Computed values

[r2SCAN meta-GGA] P substituting for Cu at the Σ5 (210)[001] symmetric tilt grain boundary in fcc Cu, one P atom per 0.14 nm² of boundary, pulled along its normal at 0 K with the lateral lattice held, 30-site bicrystal 3.6 Å across at its narrowest with boundaries 12 Å apart, strain counted from the clean bicrystal's length (remark: not fully relaxed): r_void (largest void, to the closest nucleus) at 21% applied strain = 2.8 Å, maximum lateral displacement between neighbouring atoms at 21% strain = 2.1 Å
[PBEsol on r2SCAN geometries] In_i in amorphous NbN, optimized from starting points in the largest free-volume pockets, avg. over sites (remark: the same calculation in r2SCAN missed its lab check; a learned potential made the glass; other atoms move most in some hops; the glass settled further at some sites; single hops understate the barrier to diffusion): E_m of the easiest single hop = 2.03 eV
[r2SCAN+rVV10//rev-vdW-DF2] dissociation of adsorbed CH₃OH into adsorbed CH₃ and adsorbed OH on Ir(111) bearing 1.9 acetylacetonate ligands per nm², 1.61 nm² cell, acac: acetylacetonate (remark: the same calculation in rev-vdW-DF2 missed its lab check on clean surfaces' barriers; the barrier may be too high, as the path starts above the reactants' lowest state; only an estimate, as no saddle converged): activation energy from the adsorbed reactant = 2.21 eV, reverse reaction barrier with respect to separately adsorbed products = 2.33 eV, saddle-point energy with respect to the gaseous reactant = 1.19 eV
[r2SCAN meta-GGA] cubic metallic rhodium (space group No. 225), brittle cleavage on a (111) plane containing an interstitial fluorine layer, Γ_F = 4.0 nm⁻² (1 per 4 primitive 2D cells), cell charge q = 0, cut between atomic planes spaced by 2.19 Å, post-cleavage state with F on the geometry-optimized surface (remark: r2SCAN probably overstates the clean faces' magnetism): work function Φ (of the face with F) = 5.87 eV